First-principles data

At the the study of adsorption in HSE06 (starting from r²SCAN's structures) level, the (102) surface plane of Pd-Sn compound PdSn$_2$ (space group No. 142) shows a hybrid-DFT (HSE06) adsorption energy for *H of 0.23 eV, a CO adsorption energy (HSE06) of -0.754 eV and a HSE06-calculated ΔE_H* − ΔE_CO* of 0.99 eV.
At the r²SCAN+rVV10 level, LaPd$_2$GeSb (space group No. 129) shows a density of 8.71 g/cm^3, a formation energy with respect to competing phases of -34 meV/atom, a cohesion energy of 4.96 eV atom⁻¹ and a N(E$_F$) of 0.38 per eV per atom.
At the r2SCAN level, the (213) surface plane of Zr-Mn-Fe compound ZrMnFe (space group No. 38) shows a surface energy σ of 2.11 J/m2.
At the r2SCAN level, the strontium nickel rhodium oxide Sr$_3$NiRhO$_6$ (space group No. 167) (remark: the magnetic order is undecided) shows a highest magnetic moment on any atom of 1.52 μB, a magnetisation μ$_{0M}$ of 0.08 T, a magnitude of the spin polarisation of the Fermi-level density of states of 100 % and an energy change from FM to the most stable non-FM ordering of -11 meV per magnetic atom.
According to r²SCAN+rVV10, against HSE06's band edges, copper-site niobium (Nb$_{\mathrm{Cu}}$) in Cu$_2$CdGeTe$_3$Se (space group No. 8) has a depth of the defect's deepest level from the nearer band edge of 0.30 eV, a defect emission peak energy of 0.26 eV and a classical capture barrier of 0.18 eV.
In the lab, Sb2Se3 (Pnma) shows a density of 5.81 g/cm³ (orthorhombic) and a cohesive energy of 2.82 eV per atom (heats of formation). At the r²SCAN+rVV10 level, antimonselite (Sb$_2$Se$_3$) shows a density of 5.74 g/cm^3, a formation energy with respect to competing phases of -51 meV/atom and a cohesion energy of 3.03 eV atom⁻¹.
At the r2SCAN level, the (001) surface of La5Pb4 (space group Pnma) shows a surface energy σ of 0.80 J/m2.
At the r2SCAN level, the lanthanum iridium silicide La$_3$IrSi$_2$ (space group No. 62) shows a mean formation energy of a set of vacancies of 1.85 eV.
Experimentally, CuSbSe2 (Pnma) has a band gap of 1.09 eV. According to r²SCAN+D4, chalcostibite-type CuSbSe$_2$ has a calculated VBM–CBM gap of 0.74 eV.
According to r²SCAN+rVV10, the yttrium copper telluride YCu$_3$Te$_3$ (space group No. 148) has an atomic volume of 23.5 Å^3/atom.
According to HSE06, Bi$_2$InS$_4$I (space group No. 12) has a calculated VBM–CBM gap of 2.04 eV.
According to r2SCAN, the (010) surface plane of Sr-Ag-In compound SrAg$_2$In$_2$ (space group No. 62) has a surface energy σ of 0.78 J/m2.